With PBE+D3(BJ), we obtain for a free-standing 2D crystal of InGaSe2 (indium gallium selenide) (P-3m1) (number of layers: 2) a cleavage energy of 0.3 J/m2. With PBE+D3(BJ), we obtain for a free-standing 2D crystal of SmSI-type HfNCl (number of layers: 2) a cleavage energy of 0.3 J/m2. With PBE+D3(BJ), we obtain for a free-standing 2D crystal of Bi1 Sb3 Te6 (Pm) (number of layers: 2) a cleavage energy of 0.4 J/m2. With PET-OMat-S+D3(BJ) (machine-learned potential), we obtain for a free-standing 2D crystal of 6H-PbI2 (number of layers: 3) a cleavage energy of 0.2 J/m2. With PBE+D3(BJ), we obtain for a free-standing 2D crystal of I2 La2 Te1 (R-3m) (number of layers: 2) a cleavage energy of 0.3 J/m2. Calculations on a free-standing 2D crystal of Bi2 Sb2 Se1 Te5 (Pm) (number of layers: 2) with r2SCAN+D3(BJ) yield a cleavage energy of 0.3 J/m2. With LDA, we obtain for a free-standing 2D crystal of 4H-CdI2 (P6_3mc) (number of layers: 2) a cleavage energy of 0.1 J/m2. Calculations on a free-standing 2D crystal of Bi2 Ge1 Te4 (R3m) (number of layers: 2) with rVV10 yield a cleavage energy of 0.5 J/m2. Calculations on a free-standing 2D crystal of YBr (yttrium bromide) (P-3m1) (number of layers: 3) with rVV10 yield a cleavage energy of 0.3 J/m2. With rev-vdW-DF2, we obtain for a free-standing 2D crystal of As1 Mn2 P1 S6 (Cm) (layer count 1) a cleavage energy of 0.1 J/m2. Calculations on a free-standing 2D crystal of 1T-HfSe2 (number of layers: 3) with PBE+D3(BJ) yield a cleavage energy of 0.5 J/m2. Calculations on a sheet of YCI (C2/m) (2 layers) with LDA yield a cleavage energy of 0.2 J/m2.